First-principles data

DFT (LDA) run on Co2PtW(100) surface (I-4m2), 3.7 Å thick film (remark: doubtful: the result may owe much to the strain of another method's geometry) finished: maximum spin magnetic moment on a single atom = 1.546 μB
DFT-HSE06 run on HgS3TeZn3 (Cm), neutral mercury vacancy, pure-element reservoirs, 32-atom supercell (remark: doubtful: it includes the strain energy of another functional's geometry) finished: defect formation enthalpy ΔH_f = 0.9 eV
HSE12s run on HfSe6Sn2 (P-31m), two-dimensional crystal, 1-layer finished: calculated direct band gap = 1.442 eV
DFT-r2SCAN run on MgNiSc(10-10) surface (P-62m), 12.1 Å thick film finished: average nearest-neighbor distance = 2.608 angstrom, distance between the top and bottom atomic planes of the slab = 10.61 angstrom, closest atom–atom distance = 2.526 angstrom
rVV10 run on PtSe6TiV (Cm) finished: D(E) averaged from about 0.2 eV below to about 0.2 eV above E_F = 0.347 states/eV per atom, spin polarisation in the vicinity of the Fermi level = 78.20 %, maximum spin magnetic moment on a single atom = 1.106 μB
DFT-PBEsol run on CoIr4Si3Y2 (P-4m2), palladium at the iridium position (site 1 of 3), 1 in every 16 substituted finished: D(E) averaged from about 0.4 eV below to about 0.4 eV above E_F = 0.601 states/eV per atom, spin polarisation in the vicinity of the Fermi level = -6.89 %, total spin magnetic moment of the cell = 3.813 μB, maximum spin magnetic moment on a single atom = 1.040 μB
DFT-HSE06 run on GeN2Ti4 (Cmcm), lead at the titanium position (14-fold site), 1 in every 24 substituted finished: D(E) averaged from about 0.4 eV below to about 0.4 eV above E_F = 0.363 states/eV per atom
DFT-r2SCAN run on NiRuSi (P3m1) finished: D(E) averaged from about 0.4 eV below to about 0.4 eV above E_F = 0.566 states/eV per atom
B3LYP run on As3In8Sb5 (R3m), neutral indium vacancy (site 2 of 8), 48-atom simulation cell finished: maximum spin magnetic moment on a single atom = 0.090 μB
DFT (LDA) run on Bi2CdLi2Mg (P-4m2), silver at the magnesium position, 1 in every 4 substituted (remark: doubtful: it includes the strain energy of another functional's geometry) finished: ΔE_sub = 1.2 eV
DFT-r2SCAN run on In3N8Sc5 (Cmmm), neutral fluorine at an interstitial site, pure-element reservoirs, 32-atom supercell finished: defect formation enthalpy ΔH_f = 1.4 eV
DFT-PBEsol run on Sc2Fe2CSn2 (C2/m), (010) surface, 6.7 Å film finished: workfunction = 3.9 eV
DFT-r2SCAN run on Pt8Ge (I4/mmm), (001) surface, 7.9 Å film finished: average nearest-neighbor distance = 2.671 angstrom, distance between the top and bottom atomic planes of the slab = 5.954 angstrom, closest atom–atom distance = 2.560 angstrom
DFT-r2SCAN run on tetragonal zircon BVO (I41/amd), rhenium at the bismuth position, 1 in every 6 substituted finished: cell parameter a = 7.396 angstrom, unit cell dimension c = 6.318 angstrom, average of the 8 shortest interatomic distances from the doping site = 2.274 angstrom, relative change in mean atomic volume = 0.170 %
DFT-r2SCAN run on Al5Co2Ir2Pt (P-1) finished: cell parameter a = 4.059 angstrom, cell parameter along the b axis = 5.138 angstrom, unit cell dimension c = 6.874 angstrom
DFT-PBEsol run on AgAl4Ge2La (R-3m), neutral antisite germanium on the aluminum sublattice (4-fold site), 32-atom simulation cell finished: D(E) averaged from about 0.4 eV below to about 0.4 eV above E_F = 0.315 states/eV per atom
BEEF-vdW run on SrCu (Pnma), neutral B interstitial, 32-atom cell finished: D(E) averaged from about 0.4 eV below to about 0.4 eV above E_F = 0.582 states/eV per atom
DFT-PBEsol run on AlPd2 (Pnma) finished: cell parameter a = 5.382 angstrom, cell parameter along the b axis = 4.062 angstrom, unit cell dimension c = 7.762 angstrom
rev-vdW-DF2 run on AsS5Sc6 (C2/m) finished: D(E) averaged from about 0.4 eV below to about 0.4 eV above E_F = 0.503 states/eV per atom
DFT-r2SCAN run on Cu2In2S3Se3Sr2 (Cm) finished: E_mix (ref. SrCuInS3 and SrCuInSe3, both Cmcm) = 4.52 meV atom⁻¹
DFT-r2SCAN run on InNb4Se4Te4 (F-43m) finished: cell parameter a = 11.18 angstrom
r2SCAN+rVV10 run on PtS3SnTe (P3m1), nitrogen at the sulfur position (site 2 of 3), 1 in every 12 substituted finished: cell parameter a = 3.649 angstrom, unit cell dimension c = 11.52 angstrom, average of the 3 shortest interatomic distances from the doping site = 2.182 angstrom, relative change in mean atomic volume = -3.649 %
B3LYP run on Ag2AsO6V (P-1), hafnium at the vanadium position, 1 in every 4 substituted finished: calculated widest band gap in the vicinity of the Fermi level = 1.558 eV, calculated highest occupied to lowest unoccupied eigenvalue gap = 1.218 eV, total spin magnetic moment of the cell = 1 μB, maximum spin magnetic moment on a single atom = 0.335 μB
HISS+SOC run on Hf2Ni2Zn3 (C2/m), (100) surface, 8.2 Å film finished: calculated energy band gap = 0.0 eV